Computed values

- MnFe2F8 (I-42m): BEEF-vdW (remark: not the ground state; doubtful: the result may owe much to the strain of another method's geometry) magnetic moment 1.35 μB/atom
- SrWO4 (C2/c), vanadium replacing strontium, on 1 of 4 sublattice sites: r2SCAN+rVV10 substitution energy 4.58 eV
- Rb2PuCl6 (P-3m1), (10-10) surface, 6.3 Å film: HLE16 ionization potential 7.51 eV
- YGe(100) surface (Pnma), d_slab = 7.9 Å: hybrid DFT (HSE06) (remark: doubtful: it includes the strain energy of another functional's geometry) surface energy 1.63 J/m2